DFT results

r2SCAN+rVV10 run on slab model of the orthorhombic Pca21 Hf0.5Zr0.5O2 (011) surface (free-standing, 8 cation layers), polar axis along [001], Hf and Zr ordered in alternate layers, 1×2 supercell, OH⁻ and H⁺ adsorbed on the positive and negative faces respectively, 3 of each per 75 Å² (remark: not checked against measurements; it may have no barrier to the lower form; only metastable) finished: interplanar spacing of cation planes 7 and 8, indexed from the surface the polarization points toward = 1.661 angstrom